Calculated properties

amorphous InGaZnO4 (cooled at 270 K/ps), Zn atom (bonded to 4 O; 3.60 Å from the defect) at interstitial H (charge -1; as H on metal; nearest metals Zn at 1.6 Å, Zn at 1.8 Å, In at 2.7 Å, Zn at 3.2 Å and Zn at 3.6 Å) / LAK on r²SCAN geometries (remark: such values missed their lab check; a learned potential made the glass; the structure isn't a minimum in HSE06; usually not the lowest form at this charge) / ⁶⁷Zn quadrupole coupling C_Q (eQV_zz/h) -15.8 MHz
amorphous indium zinc oxide with an atomic In:Zn ratio of 1:3, Zn atom (bonded to 5 O; to 3 O without the defect; 3.49 Å from the defect) at interstitial H (charge -1; as H on metal; nearest metals Zn at 1.7 Å, Zn at 1.7 Å, In at 2.6 Å, Zn at 2.8 Å and Zn at 3.0 Å) / HSE06 on r²SCAN geometries (remark: such values missed their lab check; a learned potential made the glass; usually not the lowest form at this charge; includes a lasting rearrangement of the glass) / ⁶⁷Zn quadrupole coupling C_Q (eQV_zz/h) 15.3 MHz
amorphous In-Ga-Zn-O (In:Ga:Zn = 1:1:2), Zn atom (bonded to 4 O; 3.21 Å from the defect) at interstitial H (charge -1; as H on metal; nearest metals Zn at 1.6 Å, Zn at 1.9 Å, Zn at 2.6 Å, Ga at 2.8 Å and Zn at 3.2 Å) / r2SCAN (remark: such values missed their lab check; a learned potential made the glass; usually not the lowest form at this charge) / ⁶⁷Zn quadrupole coupling C_Q (eQV_zz/h) 13.2 MHz / ηQ 0.62
amorphous In-Ga-Zn-O (In:Ga:Zn = 1:1:4), Zn atom (bonded to 4 O; 3.89 Å from the defect) (the lower in coupling of 2 such) at an O vacancy holding one H (charge -1; as H on metal; the missing O was bonded to 1 In and 3 Zn; nearest metals Ga at 1.5 Å, In at 1.8 Å, Zn at 2.5 Å, Zn at 2.6 Å and Zn at 3.3 Å) / LAK on r²SCAN geometries (remark: such values missed their lab check; a learned potential made the glass; metals trap two of the electrons, and in HSE06 such forms are almost never as stable as charge +1) / ⁶⁷Zn quadrupole coupling C_Q (eQV_zz/h) -23.0 MHz